{"compound": "Sc2PbSnO6", "space_group": "R3", "system": "+3% equibiaxial strain in (0001)", "method": "PBEsol", "atomic volume [Å3/atom]": 13.3}